Computed values

1. MoN₅W₂ (Cm): r2SCAN theoretical density 10.78 g/cm^3